DFT results

At the DFT (PBEsol) level, the band of the torsion of CH3 bonded to C (mixed with the Hf-N stretch of N bonded to two C and Hf; one mode per cell) at the reacting site after the step (O)2Hf(NEtMe)2* + H2O → (O)2Hf(NEtMe)(OH)* + HNEtMe (earlier: Hf(NEtMe)4 binds at O-H and loses NEtMe as HNEtMe, then the grafted group loses NEtMe as HNEtMe to another O-H) on amorphous SiO2 with a surface OH density of 4.1 nm⁻² (simulation cell of 1.5 nm²) (remark: not checked against measurements; one small patch, and a learned potential made the glass; the product may have lower forms) shows an infrared intensity (per cell, field normal to the surface) of 1.1 km/mol.